DFT (r2SCAN) predicts that HfMo4Nb (space group Cmmm) has a Drude plasma frequency of 6.23 eV, a Fermi velocity vF (rms) of 7.23 ×10⁵ m/s, a ρλ of 9.43 ×10⁻¹⁶ Ω m², a minimum plasma frequency of 4.91 eV, a largest principal value of ωp of 6.83 eV and a resistivity × MFP along the best axis of 7.95 ×10⁻¹⁶ Ω m².

r²SCAN+rVV10 gives MgSn2As2 (space group R-3m) a D(EF) with spin-orbit interaction of 0.22 per eV per atom.

r²SCAN+U+rVV10 predicts that Br5LiMnTl2 (space group Cmc2_1) has a net spin moment of 0.00 μ_B/atom.

DFT (r2SCAN) gives Fe8VY3 (space group R3m) a nearest-neighbour Fe–Fe distance of 2.52 Å, a shortest Y–Fe distance of 2.91 Å and a shortest V–Fe distance of 2.92 Å.

DFT (r2SCAN) gives Sc2PtZn16 (space group R3m) an interband ε2 at 3 eV of 21 and an interband ε2 at 5 eV of 6.2.

hybrid DFT (HSE06) predicts that CmSeBr (space group P2_1/c) has a calculated Eg^dir of 3.14 eV and a calculated fundamental gap including spin–orbit effects of 2.86 eV.

DFT (r2SCAN) gives Ca6NP2S (space group P2_1/c) a net spin moment of 0.10 μ_B/atom.

DFT (r2SCAN) gives Ca4ZnGa3 (space group Pmm2) an interband ε2 at 3 eV of 7.6 and an interband ε2 at 5 eV of 5.4.

r²SCAN+rVV10 shifted to the HSE06 gap gives C18H15ClO4 (space group P2_1) a long-wavelength limit of the optical refractive index n∞ of 1.72, a clamped-ion dielectric permittivity ε(∞) of 2.96, a refractive index at 589 nm of 1.76, a long-wavelength Δn of 0.172, an optical anisotropy Δn (589 nm) of 0.194 and an Abbe number of 23.

DFT (r2SCAN) gives Y6Ge3AsS2 (space group C2/m) a partial DOS of Y 4d states at EF per eV and Y atom of 0.35, a partial DOS of Ge 4s states at EF per eV and Ge atom of 0.001, a partial DOS of Ge 4p states at EF per eV and Ge atom of 0.68, a partial DOS of As 4s states at EF per eV and As atom of 0.003, a partial DOS of As 4p states at EF per eV and As atom of 0.14 and a partial DOS of S 3p states at EF per eV and S atom of 0.044.

DFT (r2SCAN) predicts that Zr2Cu2Ga (space group P4/mbm) has a nearest-neighbour Cu–Cu distance of 2.43 Å, a shortest Cu–Ga distance of 2.58 Å and a shortest Zr–Cu distance of 2.69 Å.

r²SCAN+U predicts that CuLa2O6Pt (space group P2_1/m) has an electron occupation of the 5d subshell per platinum atom of 7.6, an occupied Pt 5d band center relative to the valence band maximum of -3.76 eV, an electron occupation of the 2p subshell per oxygen atom of 4.9 and an occupied O 2p band center relative to the valence band maximum of -3.05 eV.